First-principles data

[TASK] missing O atom with S added, near the boundary of amorphous HfO2 on amorphous InGaZn4O7, z = 0.2 Å into amorphous HfO2, with z = 0 at interface 1 (remark: one site in one model; one charge is only metastable; the passivant doesn't stay bonded at the defect; the defect moves or rebonds away from this site; includes a wider rearrangement of the stack; an unsure charge correction; its depth differs with its charge; the same calculation in HSE06 missed its lab check): transition level above valence band of amorphous InGaZn4O7 (+6/+5) = 2.26 eV
[HSE06] C_O near the a-Al2O3/a-InGaZn4O7 interface, z = 0.3 Å into amorphous Al2O3, with z = 0 at interface 1 (remark: one site in one model; a metastable level; this method missed its lab check): transition level above valence band of amorphous InGaZn4O7 (+1/0) = 2.11 eV